Calculated properties

With DFT-PBEsol, we obtain for AlBNAs (R3m) an incompressibility of 153 GPa.
With DFT-PBEsol, we obtain for NbW$_{3}$CN$_{3}$ (Pmm2) an incompressibility of 391 GPa.
Calculations on HfCu$_{4}$Ga (F$\bar{4}$3m) with MACE-MPA-0 (machine-learned potential) yield an incompressibility of 126 GPa.
With DFT-HSE06, we obtain for HfTa$_{2}$Al$_{4}$ (I4/mmm) an incompressibility of 147 GPa.
Calculations on PbAl$_{2}$HfSe$_{6}$ (R$\bar{3}$) with DFT-PBEsol yield an incompressibility of 42 GPa.
With DFT-PBEsol, we obtain for K$_{3}$Au$_{2}$I (P4/mmm) an incompressibility of 17 GPa.
Calculations on CdZr$_{3}$N (Pmmm) with DFT-HSE06 yield an incompressibility of 119 GPa.
Calculations on AuAgCu$_{2}$ (P4/mmm) with DFT-PBEsol yield an incompressibility of 156 GPa.
With DFT (LDA), we obtain for RhInBr$_{6}$ (C2) an incompressibility of 24 GPa.
Calculations on KRb3Tl4S4 (P3m1) with DFT-PBEsol yield an incompressibility of 17 GPa.
Calculations on SrAg2Se2 (P-3m1) with vdW-DF3-opt1 yield an incompressibility of 58 GPa.
With PET-OMAD-S (machine-learned potential), we obtain for SrBi2O6 (P-31m) an incompressibility of 77 GPa.
Calculations on Nb$_{3}$VP$_{4}$ (P3m1) with DFT-r2SCAN yield an incompressibility of 176 GPa.
Calculations on AlGa$_{4}$N$_{3}$O$_{3}$ (Pmm2) with DFT-HSE06 yield an incompressibility of 123 GPa.
With DFT-HSE06, we obtain for Zr$_{2}$RuZn (P4/mmm) an incompressibility of 147 GPa.
With DFT-r2SCAN, we obtain for V$_{3}$SnN (Pm$\bar{3}$m) an incompressibility of 212 GPa.
Calculations on magnesium gallium selenide (MgGa$_{2}$Se$_{4}$) (Cmcm) with DFT-PBEsol yield an incompressibility of 69 GPa.
Calculations on CdAl$_{3}$N (Pm$\bar{3}$m) with MACE-MPA-0 (machine-learned potential) (remark: doubtful: the cell is unstable against strain in DFT) yield an incompressibility of 173 GPa.
Calculations on Ag$_{2}$ZnSiS$_{2}$Se$_{2}$ (Fmm2) with DFT-PBEsol yield an incompressibility of 67 GPa.
With vdW-DF2, we obtain for Cd$_{6}$ZrO$_{8}$ (Fm$\bar{3}$m) an incompressibility of 98 GPa.
With DFT-PBEsol, we obtain for Ge$_{3}$SiO$_{8}$ (P2/m) an incompressibility of 245 GPa.
Calculations on NaLi$_{2}$VO$_{4}$ (I$\bar{4}$2m) with PET-MAD-S 1.6 (machine-learned potential) yield an incompressibility of 58 GPa.
With DFT-PBEsol, we obtain for WNi3Cu2 (P4/mmm) an incompressibility of 220 GPa.
With MACE-MPA-0 (machine-learned potential), we obtain for HfRuIr$_{6}$ (P4/mmm) an incompressibility of 325 GPa.
With DFT-PBEsol, we obtain for CoCu$_{3}$ (R$\bar{3}$m) an incompressibility of 181 GPa.
With PET-OMat-S (machine-learned potential), we obtain for TiNb$_{2}$Ru$_{3}$ (P4/mmm) an incompressibility of 219 GPa.
Calculations on Ba$_{2}$Mg (I4/mmm) with PET-MAD-S 1.6 (machine-learned potential) yield an incompressibility of 12 GPa.
Calculations on Sc2HfAlC (P4/mmm) with DFT-PBEsol yield an incompressibility of 123 GPa.
With MACE-MPA-0 (machine-learned potential), we obtain for IrPt3Sn8 (Pm-3m) an incompressibility of 86 GPa.
With PET-MAD-S 1.6 (machine-learned potential), we obtain for Zn$_{4}$S$_{2}$SeTe (I$\bar{4}$2m) an incompressibility of 62 GPa.
With PET-MAD-S 1.6 (machine-learned potential), we obtain for Pb$_{2}$CdSn$_{2}$S$_{5}$ (R$\bar{3}$m) an incompressibility of 59 GPa.
Calculations on Ti$_{2}$Rh$_{2}$BiAs (P$\bar{4}$m2) with DFT-HSE06 yield an incompressibility of 160 GPa.